Calculated properties

According to r²SCAN+D3(BJ), Al2AsSb (P-4m2) has a mean atomic volume of 25.7 Å³ per atom.